Simulation summary

## ordered CoGa₀.₅Al₀.₅, thin (110)-oriented layer, ca. 8 Å thick, outermost aluminum exchanged for indium
PBE results
remark: doubtful: the average over energy may be far from the value at the Fermi level itself, and can even change the other way
density of states within about 0.2 eV of the Fermi level: 0.770 states/eV per atom

## titanium mononitride (TiN)
LDA (VWN) results
density of states within about 0.2 eV of the Fermi level: 0.425 states/eV per atom
mean Fermi velocity: 6.998 10⁵ m/s

## beta-zirconium monosilicide, (110)-oriented surface, t_film = 14.0 Å
LDA results
density of states within about 0.2 eV of the Fermi level: 0.624 states/eV per atom

## ordered ZnSnSe₁.₅Te₁.₅ [#8], 2D form, 1-layer
PBE+D3(BJ) results
density of states within about 0.2 eV of the Fermi level: 0.335 states/eV per atom